Computed values

MACE-MPA-0+D3(BJ) (machine-learned potential) gives Sr4MgZnSb4 (Cm) (remark: doubtful: it relaxed to a cell whose proportions differ from the given one's by over 8%) a heat of formation of -0.86 eV per atom. r2SCAN+D3(BJ)-ATM predicts that an As_N center in YTiNO2 (I212121) (sublattice concentration 1/8) has a theoretical widest band gap in the vicinity of the Fermi level of 1.194 eV and a theoretical HOMO-LUMO gap of 1.194 eV. DFT (LDA) gives a Sb_Se center in a sheet of Ga4TeSeS2 (sublattice concentration 1/4) (remark: doubtful: the moment doesn't fit the electron count, so bands are partly filled on this k-mesh) a total magnetization of the cell of 0.503 μB and a highest spin moment of any atom of 0.075 μB. DFT (r2SCAN) predicts that a Va_O× center (next to 6 Mg) in Mg6CoNiO8 (P4/mmm) (32 atoms per supercell, pure elements as reference) has an energy of formation of 7.34 eV.